## cubic TmTl(111)/cubic BaS(100)
r²SCAN+rVV10 with HSE06 band edges results
remark: this method failed a lab check: a barrier's change between two metals on one substrate; 4f levels left out
n-type SBH: 0.17 eV
p-type SBH: 2.90 eV

## In0.9375Ga0.0625Sb/Cd0.75Mg0.25Te on InSb(110)
HSE06+SOC results
remark: a layer has next to no gap
barrier height for holes going from In0.9375Ga0.0625Sb to Cd0.75Mg0.25Te: 0.888 eV
calculated band gap of In0.9375Ga0.0625Sb: 0.013 eV
calculated band gap of Cd0.75Mg0.25Te: 1.637 eV

## tetragonal InGaAs2(100) [zincblende (110)]/tetragonal AlInAs2(100) [zincblende (110)] stack
r²SCAN+rVV10 with dielectric-dependent hybrid r²SCAN band edges results
remark: not checked against measurements
barrier height for holes going from InGaAs2 to AlInAs2: 0.34 eV
barrier height for electrons going from AlInAs2 to InGaAs2: -0.67 eV

## amorphous SiO2/largely crystalline HfO2 with an oxide layer of 50% Ge and 50% Tl
DFT (r2SCAN) results
remark: a learned potential made the glass
V_th shift: -0.809 V
Δt (thickness added to the stack): 2.693 Å
per-cation energy referenced to the corresponding crystalline oxide: -0.323 eV